DFT results

alpha-CdP2, cobalt substitutional on phosphorus (site 2 of 2), site fraction 1/16; r2SCAN; substitutional energy 2.73 eV
Nb2Ru3Al (101) in P4/mmm, No. 123, 11.7 Å thick layer; PBEsol; WF 3.72 eV
Mg3Si2 (100) in P4_32_12, No. 96, 5.2 Å thick layer; PET-MAD-S 1.6 (machine-learned potential); E_surf 0.74 J m⁻²
TaNbSi3C5 in P3m1, No. 156, neutral antisite tantalum on the niobium sublattice, 40-site supercell, all Δμ = 0 relative to the elemental phases; HSE06 (remark: doubtful: it includes the strain energy of another functional's geometry); ΔE_f -0.17 eV
Rh3Ga in I4/mmm, No. 139; PET-MAD-S 1.6 (machine-learned potential); average volume per atom 13.7 Å^3/atom
Zn2In3 (100) in P4/mbm, No. 127, 10.8 Å thick layer; HSE06 (remark: doubtful); N(E) within ~0.2 eV of E_F 0.414 states/eV per atom
Sr2CaInN in P4/mmm, Zr substituting for Sr, 1 in 16; r2SCAN; lattice parameter a 5.296 Å; lattice parameter c 4.837 Å; average distance from the dopant site to its 2 nearest neighbors 2.128 Å; ΔV/V (per-atom volumes) -2.004 %
BiRhBr6 in C2, No. 5; HISS; calculated direct band gap 3.079 eV; harmonic mean of the directional hole effective masses 2.456 mₑ
Pb6Cd2SeTe7 in Pm, No. 6, neutral antisite lead on the cadmium sublattice (next to 6 Te), 32 atoms/cell; r2SCAN; mean outward displacement of first-shell atoms from the defect site 0.128 Å; maximum atomic displacement in the host lattice 0.135 Å
WMoS3Se in Cm, No. 8, 2D sheet, 1L; rVV10 (remark: doubtful); IP 6.00 eV
RhCo8 in I4/mmm, neutral Co vacancy (next to 10 Co and 2 Rh), 27-atom cell; HSE06 (remark: doubtful: the cells may be in different spin or electronic states, so their differences needn't come from the stated change); N(E) within ~0.4 eV of E_F 0.320 states/eV per atom; spin polarization near the Fermi level -26.02 %; cell spin magnetic moment 47.55 μB; highest spin moment of any atom 2.199 μB
BeCd2HgTe4 in I-42m, No. 121; MACE-MPA-0 (machine-learned potential); bulk modulus 39 GPa
LaPd4Ga in Cmmm, No. 65, zinc substitutional on gallium, site fraction 1/6; r2SCAN+SOC; N(E) within ~0.4 eV of E_F 0.325 states/eV per atom
Au2CuSn3 (100) in C2/m, No. 12, 13.0 Å thick layer; PBEsol; WF 4.62 eV
Fe4Pd5 in I4/mmm; PBEsol; net magnetic moment μ 1.45 μB/atom
In2AlAs3 (10-10) in P-3m1, No. 164, 13.6 Å thick layer; PBEsol; calculated bandgap energy 0.00 eV
Mo3VSe7Te in Cm, No. 8; LDA; N(E) within ~0.4 eV of E_F 0.446 states/eV per atom
Zr2Ti4MoN7 in P-1, No. 2, neutral nitrogen-site vacancy (next to 2 Mo and 4 Ti), 42-site supercell, all Δμ = 0 relative to the elemental phases; LDA (remark: doubtful: it includes the strain energy of another functional's geometry); ΔE_f 2.31 eV
NbOI3 in C2, No. 5; r2SCAN; calculated widest DOS gap near the Fermi level E_F 0.980 eV; calculated electronic gap between occupied and empty levels 0.980 eV
Mg3Y4Sn in R-3m, No. 166, silver substitutional on magnesium (next to 3 Mg, 3 Sn and 8 Y), site fraction 1/12; PBEsol; substitutional energy -0.32 eV
Cu5Al (10-10) in P-62m, No. 189, 7.6 Å thick layer; HSE06; calculated bandgap energy 0.00 eV
Mg4NiB15 in P1, No. 1, distant dopant pair; PBEsol; calculated electronic gap between occupied and empty levels 0.000 eV
Rb2MgMnF6 in P4/mmm, No. 123, neutral interstitial rubidium, 30 atoms/cell; r2SCAN (remark: not the ground state); maximum atomic displacement in the host lattice 0.724 Å
NaCuF3 (001) in Pnma, No. 62, 10.7 Å thick layer; PBEsol (remark: doubtful); WF 6.09 eV
Zr2Co in I4/mcm; r2SCAN-L; N(E) within ~0.4 eV of E_F 1.122 states/eV per atom
Rh2ZnGe in Fm-3m, neutral Ge-on-Zn antisite, 32-atom cell, from the pure elements; r2SCAN; ΔE_f 1.13 eV
γ-Ti3O5 in C2/c, Hf substituting for Ti (site 2 of 2), 1 in 12; PBEsol; substitutional energy -0.42 eV
ScTl5S4 in C2/m, No. 12; HSE06 (remark: doubtful: it includes the strain energy of another functional's geometry); E_f -0.82 eV per atom
AgNCO in Cmcm, No. 63, titanium substitutional on silver, 8.33% Ti doping; r2SCAN+D3(BJ); lattice parameter a 3.457 Å; lattice parameter b 10.69 Å; lattice parameter c 6.125 Å; average distance from the dopant site to its 2 nearest neighbors 2.150 Å; ΔV/V (per-atom volumes) -3.809 %
LaRhP (11-20) in P6_3/mmc, No. 194, 4.1 Å thick layer; r2SCAN; N(E) within ~0.2 eV of E_F 1.255 states/eV per atom
ScZnIn (10-10) in P-62m, No. 189, 13.1 Å thick layer; r2SCAN+SOC (remark: doubtful: it includes the strain energy of another functional's geometry); E_surf 1.19 J m⁻²
LaSc2Al3, (110) slab, ~12 Å thick, indexed on the ordered crystal's axes; PBEsol; lattice parameter a 4.893 Å; lattice parameter b 10.61 Å; mean nearest-neighbor separation 2.933 Å; thickness between the outermost atoms 10.28 Å